The reaction Si4H10(g) → Si2H5* + Si2H5* (dissociative adsorption) at the two atoms of one dimer (bare Ge and bare Ge) on otherwise H-covered Ge(001)-2×1 (2.56 nm² cell) was studied in r2SCAN+rVV10, where its length of the new Si-Ge bond in the product (shorter of two) equals 2.38 Å and its length of the new Si-Ge bond in the product (longer of two) equals 2.39 Å.
Within r2SCAN+rVV10, the reaction SiCl4(g) → SiCl3* + Cl* (dissociative adsorption) at neighbouring atoms of two dimers in one row (bare Ge and bare Ge) on otherwise H-passivated Si(001)-2×1 surface (2.36 nm² simulation cell) is found to have a length of the new Si-Ge bond in the product of 2.37 Å and a length of the new Cl-Ge bond in the product of 2.19 Å.